Calculated properties

* γ-magnesium silver antimonide, r2SCAN-relaxed structure: LAK (remark: without dispersion, so weakly bound layers or chains may lie too far apart) ballistic conductance per unit area across the (001) plane 0.157 ×10¹⁵ S/m², ballistic conductance per unit area across the (110) plane 0.162 ×10¹⁵ S/m², ballistic conductance per unit area across the (111) plane 0.163 ×10¹⁵ S/m²
* Rh–hfac bond cleavage on Rh(111) (Rh(hfac)(CO)2* → Rh(CO)2* + hfac*), hfac: hexafluoroacetylacetonate: r²SCAN+rVV10//rev-vdW-DF2 (remark: the same calculation in rev-vdW-DF2 missed its lab check; the slab's lower magnetic state isn't used) reaction barrier measured from the adsorbed reactant 0.89 eV, ETS − E(gas-phase reactant) -3.37 eV
* pristine amorphous Al2O3 surface, reaction AlCl3(NH3)2* + 3 H* (on O) → Al vacancy holding 3 H + AlCl3(NH3)2(g) at a top Al atom (originally bonded to 3 O), surface unit cell of 1.11 nm²: ωB97M-V//r²SCAN+rVV10 (remark: not checked against measurements; one patch of a glass that a learned potential made) etch product desorption energy 2.55 eV
* diamond cubic silicon (space group Fd-3m, cubic), interstitial N atom complexed with a substitutional Sn dopant (N_i–Sn_Si), charge 0, spin 1/2, about Cs symmetry, nucleus: Si with 1 N at 1.76 Å, 3 Si at 2.32 to 2.65 Å and 1 Sn at 2.63 Å, 2.65 Å from the atom with the most spin: DD-PBE0 on HSE06 geometries (remark: sensitive to the k-mesh; the isotropic part lacks core polarization) isotropic HFCC of ²⁹Si -35.3 MHz, anisotropic part b of the silicon-29 hyperfine interaction (where A∥ = a + 2b) -2.60 MHz
* wurtzite AlN with La on 33.3% of the cation sites, (0001) film at -2% biaxial strain, one quasi-random Al32La16N48 cell, single domain: DFT-r2SCAN (remark: not checked against measurements) piezoelectric modulus e33 0.66 C/m2, piezoelectric modulus e31 -0.84 C/m2, piezoelectric modulus e15 -0.86 C/m2, effective e31 of a clamped film -1.13 C/m2
* GeAsSe (space group Pnna, orthorhombic), interstitial C atom (C_i): r²SCAN+rVV10 (remark: the spin is unsure; a lower state may be missing) number of unpaired electrons (q = +1) 1, number of unpaired electrons (q = 0) 0.0, number of unpaired electrons (q = -1) 1, number of unpaired electrons (q = -2) 0.0, m_loc(C), q = +1, PAW-sphere projection 0.01 μB, m_loc(C), q = -1, PAW-sphere projection -0.01 μB
* fluorinated monoclinic HfO2(-111), with 18.3 F per nm², reaction HfCl* + 3 F* → Hf vacancy + HfF3Cl(g) at a top Hf atom (originally bonded to already come out onto the surface, 6.3 Å from its site, and has 6 F), in a rebuilt form of the surface, 1.31 nm² cell: RPBE//r²SCAN+rVV10 (remark: not checked against measurements; the surface has many rebuilt forms, and lower ones may exist; the surface is metastable, as it has a lower form) etch product desorption energy 0.94 eV
* bond scission in CH3NC* to give CH3N* and C* on the C49-TiSi2(021) slab terminated by Si atoms (bulk cell with a < c < b): RPBE//rev-vdW-DF2 (remark: not checked against measurements) reaction energy at infinite separation of the adsorbed species -1.06 eV
* low-density a-InGaZnO4 model with ρ = 5.24 g·cm⁻³, O atom (bonded to 2 Ga and 1 Zn at 1.84 to 2.14 Å), quenched sample no. 2, free of defects: HSE06 on r²SCAN geometries (remark: such values missed their lab check; a learned potential made the glass) ¹⁷O quadrupolar coupling constant C_Q -5.77 MHz
* gas-phase ion-pair formation e⁻ + MoCl5(NMe3) → MoCl4(NMe3)⁺ + Cl⁻ + e⁻: PBE0-D3(BJ)//ωB97X-D3(BJ) (remark: not checked against measurements) thermochemical reaction threshold ΔE(0 K) 6.17 eV
* NH2/NH-terminated β-Si3N4(0001) (6.0 NH2 nm⁻², 6.0 NH nm⁻²), band of the antisymmetric Si-C stretch of CH3 bonded to Si (mixed with the rock of CH3 bonded to Si; skeletal bend at Si bonded to two C, Cl and N; one mode per cell) at the reacting site after the step N-H* + SiMe3Cl → N-SiMe2Cl* + CH4, 1.5 nm² supercell: HSE06-D3(BJ) (remark: the product may have lower forms) average length of the stretching bonds 1.858 Å
* strained H/GaN(0001) (ε∥ = −3.0%, H-covered away from the active site), reaction NH2* + H* → NH3(g) (recombinative desorption) at two neighbouring top atoms (Ga-NH2 and Ga-H), 3/4 ML H, 0.99 nm² supercell: ωB97M-V//r²SCAN+rVV10 (remark: r2SCAN+rVV10 missed its lab check on barriers; the surface rearranged as it relaxed) ΔE‡ 2.03 eV, reverse reaction barrier relative to the adsorbed product state 0.58 eV, overall reaction barrier, maximum energy rise from any state to a subsequent state, including product desorption 3.25 eV